Simulation summary

PBEsol gives the (110) face of Fe5Pt4Pd (space group No. 123) (t_film = 3.8 Å) a surface energy of 2.39 J/m².